Simulation summary

| Compound | Space group | Case | Method | Remark | Result |
|---|---|---|---|---|---|
| gas-phase dissociative ionization e⁻ + MoCpMe(CO)3 → MoCp(CO)3⁺ + CH3 + 2 e⁻ | - | - | ωB97M-V//ωB97X-D3(BJ) | not checked against measurements | thermochemical reaction threshold ΔE(0 K) 9.07 eV |
| H loss from cyclo[CH2CH2CH2CH2CH]* to the surface, giving cyclo[CH2CH2CH2CHCH]* + H*, on Ir(111) | - | - | rev-vdW-DF2 | this method missed its lab check | activation energy from the adsorbed reactant 0.32 eV |
| zinc blende Al0.67Sc0.33N with Lu on 8.33% of the cation sites | - | stress-free, one quasi-random Al28Sc16Lu4N48 cell | r2SCAN+rVV10 | the same calculation in HSE06 missed its lab check | computed band gap (counting any defect levels) 2.99 eV |
| amorphous Al2O3 with 7.2 OH/nm² | - | reaction [C2H3O2]* + Mo(C6H6)2 → [C2H3O2]Mo(C6H6)* + C6H6 at a full inhibitor layer of acetic acid (bound by AcOH + OH* → C2H3O2* + H2O; 5.4 per nm²), less one molecule per cell,, supercell area of 1.11 nm² | rev-vdW-DF2//r2SCAN+rVV10 | not checked against measurements; a lower path may exist; a structure isn't fully relaxed; from a constrained structure, not a true saddle; one patch of a glass that a learned potential made; the constraint may raise the top; the reference layer relaxed to a lower form; the slab has a lower form; the true top may be higher | transition-state energy relative to the separated reactants 1.72 eV |
| NiCl2(10-14) | - | reaction Ni* + TMEDA(g) → Ni(TMEDA)* (TMEDA = tetramethylethylenediamine) at a top Ni atom (originally bonded to 5 Cl), cell area 1.44 nm² | ωB97M-V//r2SCAN+rVV10 | not checked against measurements | ligand uptake energy (negative = exothermic) -2.01 eV |
| AlN(10-10) with 1 ML NH2 atop surface Al and 1 ML H atop surface N (one per site) | - | band of the symmetric C-H stretch of CH3 bonded to N (5 modes per cell) at the reacting site after the step N-H* + Hf(NMe2)4 → N-Hf(NMe2)3* + HNMe2, simulation cell of 0.9 nm² | r2SCAN+rVV10 | noisy force constants; the product may have lower forms | intensity-weighted band center in the harmonic approximation 2907 cm-1; ν_anh (Morse estimate) 2774 cm-1; vibrational wavenumber in the harmonic approximation with hydrogen exchanged for deuterium 2091 cm-1 |
| amorphous HfO2 with 6.7 OH per nm² | - | reaction GeH4 → GeH3* + H*, 1.19 nm² cell | HSE06-D3(BJ)//r2SCAN+rVV10 | not checked against measurements; one patch of a glass that a learned potential made; the product is barely a minimum | reaction energy before product desorption, relative to the separated reactants 0.84 eV |
| BCl3 adsorbed on α-cristobalite SiO2(101) with 4.9 single silanols per nm² | - | coverage 0.61 per nm², intact | r2SCAN+rVV10 | this method missed its lab check | adsorption energy, defined as E(adsorbate/surface) − E(surface) − E(free adsorbate) -0.68 eV |
| gas-phase reaction P(tBu)Cl2 → PCl2 + tBu | - | - | a collision-limit estimate on CCSD(T)//PBE0-D3(BJ) | not checked against measurements | log₁₀ of the upper-bound high-pressure-limit rate coefficient in s⁻¹ at 200 °C -10.2; log₁₀ of the upper-bound high-pressure-limit rate coefficient in s⁻¹ at 300 °C -4.9; log₁₀ of the upper-bound high-pressure-limit rate coefficient in s⁻¹ at 400 °C -1.2 |
| amorphous indium-zinc oxide (1:5 In:Zn) | - | O atom (bonded to 1 In and 3 Zn; 2.93 Å from the defect) at an O vacancy (charge +2; the missing O was bonded to 4 Zn; nearest metals Zn at 1.7 Å, Zn at 2.1 Å, Zn at 2.9 Å, Zn at 2.9 Å and Zn at 3.0 Å) | LAK on r2SCAN geometries | such values missed their lab check; a learned potential made the glass | oxygen-17 quadrupolar coupling C_Q 1.65 MHz |
| the reactant complex of the gas-phase reaction Mo(MeCp)(CO)2(NO) + Si(OH)(NH2)3 → Mo(OSi(NH2)3)(CO)2(NO) + MeCpH | - | singlet; second reactant: a molecular model of a silanol on nitride; surface modeled: silicon nitride; MeCpH: 1-methylcyclopentadiene | PW6B95-D3(BJ)//ωB97X-D3(BJ) | not checked against measurements | ΔH(298 K) relative to separated reactants -27.9 kJ mol⁻¹ |
| gas-phase electron-impact dissociative ionization e + MoOCl(NH2) → MoCl(NH2)⁺ + O + 2e | - | - | r2SCAN-D4//ωB97X-D3(BJ) | not checked against measurements; a ground state's spin is unsure | thermochemical reaction threshold ΔE(0 K) 14.21 eV |
| pre-reaction complex of the gas-phase reaction HfI4 + Si(NH2)3 → HfI3 + SiI(NH2)3 | - | doublet; second reactant: a molecular model of a K centre, which is a threefold Si with an unpaired electron; surface modeled: silicon nitride | ωB97X-D3(BJ) | - | length of the Hf–I bond that is cleaved in the reaction 2.83 Å; MBO(Hf–I) for the bond broken during the reaction 0.81; Si–I distance (bond formed in the reaction) 3.03 Å; Mayer bond order of the Si–I bond formed in the reaction 0.34 |
| ZnO:I (P63mc, [I] = 1.2×10²¹ cm⁻³, 2.78% of O sites) | - | ordered neutral dopants, r2SCAN lattice parameters of the pristine host, site symmetry 3m | r²SCAN | not checked against measurements | average distance from I to its nearest neighbors 2.565 Å; shortest I nearest-neighbor distance 2.545 Å; maximum nearest-neighbor (NN) distance d_max of I 2.625 Å; magnitude of the I off-centring from the lattice site 0.14 Å; mean NN distance d_NN of the replaced atom (undoped host) 1.973 Å |
| glassy InGaZnO4 | - | O atom (bonded to 1 Ga and 2 Zn; to 1 In, 1 Ga and 2 Zn without the defect; 3.49 Å from the defect) at interstitial H (charge -1; as H on metal; nearest metals Zn at 1.7 Å, Ga at 1.7 Å, Ga at 3.1 Å, In at 3.4 Å and In at 3.4 Å) | r²SCAN | not checked against measurements; a learned potential made the glass; usually not the lowest form at this charge; includes a lasting rearrangement of the glass; without the cell's charged background, about 0.2 eV higher per unit of positive charge; with the core hole its sign may differ | initial-state O 1s core-level binding energy shift relative to the O average in the defect-free film 0.37 eV; initial-state contribution to the O 1s binding energy shift, referenced to the same atom with no defect present -0.14 eV |
| CF2 adsorbed on the clean Pt(111) surface | - | undissociated, 0.94 molecules/nm² | vdW-DF2 | - | shortest C-Pt bond length between adsorbate and surface 2.07 Å |
| clean TiO2 anatase (101) | - | ordered monolayer of the sulfonic acid C18H38O3S (R-SO3H → RSO3* + H*, R = octadecyl, H* on a surface anion) | BEEF-vdW on rev-vdW-DF2 geometries | not checked against measurements; a small difference, which magnifies errors | ΔE_rxn per additional molecule for a coverage change from 2.58 to 3.45 nm⁻² (exothermic if negative) -2.2 eV; ΔE_rxn per additional molecule for a coverage change from 3.45 to 5.17 nm⁻² (exothermic if negative) -1.2 eV |
| Cl loss from adsorbed MoO2(NH3)Cl2 to give MoO2(NH3)Cl* and Cl* on β-Mo2N(001) with Mo/N termination | - | - | harmonic transition-state theory on RPBE//rev-vdW-DF2 | - | log10 of the forward rate constant in s⁻¹ at 200 °C 9.4; log10 of the forward rate constant in s⁻¹ at 300 °C 10.0; log10 of the forward rate constant in s⁻¹ at 400 °C 10.5; log10 of the reverse rate coefficient in s⁻¹ per surface site at 300 °C, for unit coverages of the reacting species 11.8 |
| elementary step BHCl2* + * → BHCl* + Cl* on Rh(111) | - | - | RPBE//rev-vdW-DF2 | not checked against measurements | ΔE_rxn (species adsorbed separately) -0.14 eV |
| Ti2Ag | I4/mmm | r²SCAN geometry | r2SCAN + SOC + Boltzmann transport with a constant relaxation time | the same calculation in r2SCAN missed its lab check on Hall coefficients for a constant mean free path | ordinary low-field Hall coefficient R_H for B ∥ a at 295 K (negative for electrons) 2.39 ×10⁻¹⁰ m³/C; ordinary Hall resistivity per unit field ρ_H/B at 295 K for weak B along c (negative for electron-like conduction) 2.40 ×10⁻¹⁰ m³/C; ordinary ⟨R_H⟩ (295 K, B → 0, orientation average) 2.40 ×10⁻¹⁰ m³/C |
| bare RuAl (110) substrate | - | surface Ru atom (bonded to 6 Al and 4 Ru, and to F of the adsorbate; 0.1 Å above the adsorbate-free surface's top heavy atom; one of 3 alike) beside reacted WF6 (split into F4W (on Al and Ru) and 2 × F (on Al and Ru)), adsorption density 1.00 nm⁻² | r2SCAN on r2SCAN+rVV10 geometries | other products may be lower | ground-state partial charge on Ru from Bader analysis -1.58 e; final-state Bader charge of Ru, including the core-hole charge -1.42 e; spread of the Ru 3d5/2 initial-state shifts across like atoms (highest minus lowest) 0.21 eV |
| a-InGaZnO (In:Ga:Zn = 2:1:1) | - | O atom (bonded to 2 In, 1 Ga and 1 Zn; 3.94 Å from the defect) at an O vacancy (charge 0; the missing O was bonded to 2 In and 1 Ga; nearest metals Ga at 1.6 Å, In at 1.9 Å, In at 2.6 Å, Zn at 2.7 Å and Zn at 2.9 Å) | r²SCAN | such values missed their lab check; a learned potential made the glass | oxygen-17 quadrupolar coupling C_Q 2.95 MHz; quadrupolar asymmetry 0.41 |
| bare Ru(0001) | - | reaction HfCp2Cl2 → C10H9Cl2Hf* + H* (by C-H scission; HfCp2Cl2 = dichlorobis(cyclopentadienyl)hafnium) at a full inhibitor layer of (dimethylamino)trimethylsilane (bound by SiMe3(NMe2) → SiC5H14N* + ½ H2; 1.9 per nm²), 1.57 nm² cell | rev-vdW-DF2//r2SCAN+rVV10 | not checked against measurements; the inhibitors move aside, over an unknown barrier | reaction energy before product desorption, relative to the separated reactants -0.69 eV |
| polar orthorhombic (Pca21) ZrO2 | - | (011) film at -3% biaxial strain | r2SCAN+rVV10 | not checked against measurements | computed band gap 4.44 eV |